| formula | symmetry | case | method | result |
|---|---|---|---|---|
| Sn2GeSi2 | No. 160 | -2% equibiaxial strain in (0001) | GFN1-xTB (tight binding) | energy difference ΔE with respect to the unstrained lattice 7.721 meV per atom; half-trace of the in-plane stress tensor (compression negative) -2.273 GPa |
| rock-salt NbC | Fm-3m | +1.6% biaxial strain in the (001) plane, other dimensions held | DFT (PBE) | nearest-neighbor distance averaged over all atoms 2.241 Å; shortest Nb–neighbor distance in the first coordination shell 2.241 Å; longest Nb–X distance (X = first-shell neighbor) 2.277 Å |
| HfTiSi4 | Amm2 | +1.5% uniaxial strain along [100] | revPBE | mean atomic volume 15.8 Å³/atom |
| Mo2Se3Te | No. 156 | -3% equibiaxial strain in (0001) | PBE+D3(BJ) | lattice strain Δd/d0 of the (0001) planes 1.317 % |